Simulation summary

Compound & Symmetry & Case & Functional & Remark & Result \\
\hline
ZrNb$_{3}$CN$_{3}$ & Amm2 & - & DFT-LDA & - & density of states within about 0.2 eV of the Fermi level 0.313 states/eV per atom \\
HgSnZn$_{2}$Te$_{4}$ (mercury tin zinc telluride) & I-4 & - & HSE06 hybrid DFT & - & calculated band gap 0.46 eV \\
Ti$_{4}$RuPd intermetallic & P4/mmm & - & DFT (PBEsol) & - & volume 15.1 Å³/atom \\
ordered Sn$_{0.125}$Ge$_{0.625}$Si$_{0.25}$ & R3m & - & optB88-vdW & - & volume 24.7 Å³/atom \\
ordered Ba$_{0.5}$Sr$_{0.5}$CaOS & P3m1 & - & DFT (PBEsol) & - & shear modulus (Hill average) 21.06 GPa; Young's modulus (Hill average) 56.02 GPa; elastic constant C11 80.36 GPa; elastic constant C12 40.06 GPa; elastic constant C13 43.84 GPa \\
h-MgO & - & under biaxial strain of +1.5% in the (11-20) plane & MACE-MPA-0 (machine-learned potential) & - & energy relative to the unstrained cell 2.641 meV/atom; mean in-plane stress, positive in tension 2.528 GPa \\
Sc$_{2}$InF$_{7}$ (scandium indium fluoride) & Cmmm & - & r2SCAN+SOC & - & energy of formation -3.77 eV/atom \\
Sr2Ge & Fm-3m & - & SevenNet-0 (machine-learned potential) & - & energy of formation -0.57 eV/atom \\
ordered BeSe$_{0.4}$Te$_{0.6}$ & I-4m2 & - & PBEsol+D3(BJ) & - & mean electron mass 0.39 m_e \\
ordered Pd$_{2}$In$_{0.5}$Ga$_{0.5}$Al$_{2}$ & C2/m & -3% strain along [001], no Poisson relaxation & r2SCAN meta-GGA & without LO-TO splitting & top optical phonon 347 cm-1 \\
MgTiN$_{2}$ (magnesium titanium nitride) & Pmmn & - & HSE06 hybrid DFT & - & calculated smallest direct gap 1.900 eV \\
BaSrCdSb$_{2}$ (barium strontium cadmium antimonide) & Cm & - & SevenNet-0 (machine-learned potential) & doubtful: it relaxed to a cell whose proportions differ from the given one's by over 8% & energy of formation -0.88 eV/atom \\